HSE12 predicts that triclinic ZnInAlSeTe$_{3}$ [P1] has a transverse speed of sound in a polycrystal of 1.942 km/s and an elastic Debye temperature of 204.8 K.
HSE06 gives Mn2Al3In [Fmmm] (remark: doubtful) a transverse speed of sound in a polycrystal of 3.051 km/s and an elastic Debye temperature of 373.8 K.
SevenNet-l3i5 (machine-learned potential) gives tetragonal Rh$_{10}$NiPt [I4/mmm] a transverse speed of sound in a polycrystal of 2.723 km/s and an elastic Debye temperature of 376.6 K.
r²SCAN predicts that orthorhombic ordered Ba$_{0.75}$Sr$_{0.25}$Sn$_{2}$ [Pmn2$_{1}$] has a transverse speed of sound in a polycrystal of 1.700 km/s and an elastic Debye temperature of 169.7 K.
vdW-DF-C09 gives monoclinic Ca$_{2}$CN$_{2}$I$_{2}$ [C2/m] a transverse speed of sound in a polycrystal of 1.727 km/s and an elastic Debye temperature of 198.1 K.
HSE06 predicts that triclinic SrLaZnNbO$_{6}$ [P1] (remark: doubtful) has a transverse speed of sound in a polycrystal of 3.145 km/s and an elastic Debye temperature of 448.7 K.
In the lab, BaO (rock salt, Fm-3m) shows a transverse speed of sound of 2.43 km/s (polycrystal) and a Debye temperature of 370 K (calorimetric, from very high temperature heat capacity). PBEsol predicts that cubic BaO [F-43m] has a transverse speed of sound in a polycrystal of 1.390 km/s and an elastic Debye temperature of 160.2 K.
PBEsol predicts that hexagonal Zr$_{3}$CoNi$_{2}$Zn$_{3}$ [P-62m] has a transverse speed of sound in a polycrystal of 2.334 km/s and an elastic Debye temperature of 317.3 K.
PET-OMAD-S (machine-learned potential) predicts that Hg2Zn2SeS3 [C2] has a transverse speed of sound in a polycrystal of 1.883 km/s and an elastic Debye temperature of 222.2 K.
PBEsol gives orthorhombic Al$_{2}$B$_{3}$N$_{4}$P [Imm2] a transverse speed of sound in a polycrystal of 7.281 km/s and an elastic Debye temperature of 1162 K.
rVV10 gives In2BaCl2Br2 [C2/m] a transverse speed of sound in a polycrystal of 1.089 km/s and an elastic Debye temperature of 110.4 K.
PBEsol predicts that orthorhombic Sr$_{4}$Ir$_{2}$Pt$_{2}$CN$_{3}$ [Fmmm] has a transverse speed of sound in a polycrystal of 2.455 km/s and an elastic Debye temperature of 308.6 K.
r²SCAN gives monoclinic Ag$_{2}$ZnIn$_{2}$Se$_{4}$S [Cm] a transverse speed of sound in a polycrystal of 1.744 km/s and an elastic Debye temperature of 196.9 K.
PET-OMat-S (machine-learned potential) predicts that orthorhombic Hf$_{3}$AgAu$_{2}$Zn$_{6}$ [Immm] has a transverse speed of sound in a polycrystal of 1.624 km/s and an elastic Debye temperature of 213.2 K.
PET-MAD-S 1.6 (machine-learned potential) predicts that monoclinic ordered InTe$_{0.25}$S$_{0.75}$ [Pm] has a transverse speed of sound in a polycrystal of 1.830 km/s and an elastic Debye temperature of 201.4 K.
MACE-MPA-0 (machine-learned potential) gives Sr2AgAuCu2Si4 [C222] a transverse speed of sound in a polycrystal of 2.550 km/s and an elastic Debye temperature of 316.3 K.
PBEsol gives rhombohedral Al$_{2}$GaAs$_{3}$ [R3] a transverse speed of sound in a polycrystal of 3.051 km/s and an elastic Debye temperature of 356.5 K.
PBEsol gives orthorhombic Mg$_{3}$Hf$_{2}$ZrIr$_{3}$Al$_{3}$ [Imm2] a transverse speed of sound in a polycrystal of 2.567 km/s and an elastic Debye temperature of 337.8 K.
r²SCAN predicts that monoclinic Na$_{3}$LiSr$_{2}$O$_{4}$ [Cm] has a transverse speed of sound in a polycrystal of 3.368 km/s and an elastic Debye temperature of 455.7 K.
PBEsol gives SrGdZn2Ga2 [P-3m1] a transverse speed of sound in a polycrystal of 2.474 km/s and an elastic Debye temperature of 291.1 K.
PET-OMat-S (machine-learned potential) predicts that orthorhombic La$_{4}$Zn$_{4}$AsP$_{3}$ [Imm2] has a transverse speed of sound in a polycrystal of 2.828 km/s and an elastic Debye temperature of 334.8 K.
PBEsol predicts that triclinic BiSb$_{3}$Si$_{2}$O$_{10}$ [P1] has a transverse speed of sound in a polycrystal of 2.629 km/s, an elastic Debye temperature of 364.7 K and a hole mass (harmonic mean over directions) of 1.779 m_e.
PET-MAD-S 1.6 (machine-learned potential) gives monoclinic InGa$_{3}$AsSb$_{3}$ [Pm] a transverse speed of sound in a polycrystal of 2.240 km/s and an elastic Debye temperature of 241.8 K.
rev-vdW-DF2 predicts that InAl3AsSb3 [Amm2] has a transverse speed of sound in a polycrystal of 2.507 km/s and an elastic Debye temperature of 267.4 K.